Computed values

CaSc2Cu3 (#123) by PET-OMat-S (machine-learned potential) (remark: without LO-TO splitting) => highest Γ-point phonon frequency 222 cm-1
BeZn2SeTe2 (#186) by PBEsol (remark: without LO-TO splitting) => highest Γ-point phonon frequency 515 cm-1